DFT results

4H-SiC, silicon divacancy (V_{Si}–V_{Si}), at the h site of Si and the k site of Si, spin moment 6 μB in charge state -2 and 5 μB in charge state -3, metastable in charge states -2 and -3 by HISS + one-dimensional multiphonon theory with HSE06 coupling (remark: the same atoms are lower as another defect; the pair isn't bound at some charges; from an extrapolated curve; such values missed their lab check badly, and real capture can be far faster) → direct nonradiative multiphonon electron capture cross section at room temperature, initial charge state -2 1.1e-19 cm²
monoclinic HfO2 (P21/c), yttrium-for-hafnium substitution, total spin moment of 1 μB in the 0 charge state and 0 μB in the -1 charge state by HSE06 + one-dimensional multiphonon theory (remark: the same atoms are lower as another defect; the host also self-traps holes; from an extrapolated curve; near or past the s-wave limit, so it only shows fast capture; such values missed their lab check badly, and real capture can be far faster) → direct nonradiative multiphonon hole capture cross section at room temperature, initial charge state -1 2.5e-13 cm², direct nonradiative multiphonon hole capture cross section at T = 150 K, initial charge state -1 2.4e-13 cm², direct nonradiative multiphonon hole capture cross section at T = 450 K, initial charge state -1 2.5e-13 cm², direct multiphonon hole capture coefficient at room temperature for the defect in charge state -1 1.7e-06 cm³/s, activation energy of the hole capture cross section near 300 K for charge state -1 0.00 eV
wurtzite GaN (P63mc), K on Ga's site, net spin 1 μB at charge -1 and 0 μB at charge -2 by HSE06 + one-dimensional multiphonon theory (remark: from an extrapolated curve; other routes probably dominate; such values missed their lab check badly, and real capture can be far faster) → direct nonradiative multiphonon hole capture cross section at room temperature, initial charge state -2 2.1e-18 cm², direct nonradiative multiphonon hole capture cross section at T = 150 K, initial charge state -2 1.2e-18 cm², direct nonradiative multiphonon hole capture cross section at T = 450 K, initial charge state -2 5.7e-18 cm², direct multiphonon hole capture coefficient at room temperature for the defect in charge state -2 2.1e-11 cm³/s, activation energy of the hole capture cross section near 300 K for charge state -2 0.05 eV
β-Si3N4 (P63/m), Se on N's site, on the N site with 3 Si neighbours at a mean 1.73 Å, net spin 1 μB at charge 0 and 0 μB at charge -1 by HSE06 + one-dimensional multiphonon theory (remark: one charge is never the lowest (negative U); from an extrapolated curve; other routes probably dominate; such values missed their lab check badly, and real capture can be far faster) → direct nonradiative multiphonon hole capture cross section at room temperature, initial charge state -1 2.5e-22 cm², direct nonradiative multiphonon hole capture cross section at T = 150 K, initial charge state -1 1e-22 cm², direct nonradiative multiphonon hole capture cross section at T = 450 K, initial charge state -1 1.4e-21 cm², direct multiphonon hole capture coefficient at room temperature for the defect in charge state -1 2.9e-15 cm³/s, activation energy of the hole capture cross section near 300 K for charge state -1 0.08 eV
diamond cubic Si (Fd-3m), Al on Si's site next to Au on Si's site, net spin 1 μB at charge +1 and 2 μB at charge 0 by HISS + one-dimensional multiphonon theory with HSE06 coupling (remark: the spin is unsure; the carrier changes its orbital on the way; from an extrapolated curve; such values missed their lab check badly, and real capture can be far faster) → direct nonradiative multiphonon hole capture cross section at room temperature, initial charge state 0 3.1e-14 cm²